Calculated properties

The reaction O-H* + TiCl4 → O-TiCl3* + HCl on methylated amorphous SiO2 as a model for SiOCH, with 2.8 Si–CH3 nm⁻² and 1.4 OH nm⁻² (A = 1.45 nm², P = 10 Pa) was studied in transition-state theory on optB88-vdW//r²SCAN+rVV10 (remark: r2SCAN+rVV10 missed its lab check on sticking probabilities; one patch of a glass that a learned potential made; the slab may have a lower form), where its log10 of the net rate per site in s⁻¹ at 150 °C, ignoring competing reactions equals 1.7, its log10 of the net rate per site in s⁻¹ at 250 °C, ignoring competing reactions equals 1.3, its log10 of the net rate per site in s⁻¹ at 350 °C, ignoring competing reactions equals 1.1 and its log10 of the net rate per site in s⁻¹ at 450 °C, ignoring competing reactions equals 0.9.